r2SCAN predicts that Nb2Pd8Ge (space group Immm) has an electrons per atom (filled shells, Ge 4p) of 2.8 and a band centre from the Fermi level (filled shells, Ge 4p) of -4.41 eV. r2SCAN gives CaYPt (space group Pnma, no. 62) an interband ε2 (3 eV) of 5.0 and an interband ε2 (5 eV) of 8.8. r²SCAN+U gives Na3Li3Mn2(CO3)2(PO4)2 (space group P1) a nearest neighbours (C–O) of 1.28 Å, a nearest neighbours (P–O) of 1.53 Å, a nearest neighbours (Li–O) of 1.91 Å, a nearest neighbours (Mn–O) of 2.08 Å and a nearest neighbours (Na–O) of 2.28 Å. r²SCAN+U predicts that BaMnAsO6 (space group P312) has a field gradient Vzz (Ba) of -17.6 ×10²¹ V/m², a field gradient's asymmetry (Ba) of 0.00, a quadrupole coupling size (Ba) of 100 MHz, a highest NQR line (Ba) of 50.2 MHz, a field gradient Vzz (Mn) of -1.84 ×10²¹ V/m² and a field gradient's asymmetry (Mn) of 0.00. r2SCAN predicts that Ta3Fe8Pt (space group R3m, no. 160) has a shear modulus of 104 GPa, a Young's modulus of 267 GPa, a Poisson ratio of 0.28, a density of 12.4 g/cm³, a hydrostatic bulk modulus of 199 GPa and a universal anisotropy index of 0.29. r2SCAN predicts that Ta14NbAl (space group Cmmm, no. 65) has an energy of formation of -0.03 eV per atom. r2SCAN predicts that In2TeO6 (space group Pnnm, no. 58) has a bulk over shear modulus of 2.37, a longitudinal sound speed of 5.49 km/s, a transverse sound speed of 2.85 km/s, a mean sound speed of 3.19 km/s, a Debye temperature of 400 K and a minimum lattice thermal conductivity of 1.1 W/(m K). r²SCAN+rVV10 gives Rb2Mg2BiAs (space group P4mm) a nearest neighbours (Mg–As) of 2.77 Å, a nearest neighbours (Mg–Bi) of 2.94 Å, a nearest neighbours (Rb–As) of 3.64 Å and a nearest neighbours (Rb–Bi) of 3.66 Å. HSE06 predicts that MgH2Cl2 (space group C2/m, no. 12) has a calculated least direct gap of 7.64 eV and a calculated band gap with spin-orbit coupling of 7.60 eV. r²SCAN+U predicts that VO2(M2) (space group C2/m) has an elastic constant (C44) of 138 GPa, an elastic constant (C55) of 98.7 GPa, an elastic constant (C66) of 123 GPa, an elastic constant (C15) of 29.2 GPa, an elastic constant (C25) of 25.9 GPa and an elastic constant (C35) of 34.5 GPa. r²SCAN+rVV10 predicts that Ba2CaTe2 (space group P4/mbm) has a wavelength (dip in reflectance) of 520 nm and a reflectance (dip in reflectance) of 15 %. r2SCAN gives Ce6Am4O19 (space group Cm, no. 8) an energy of formation of -3.51 eV per atom.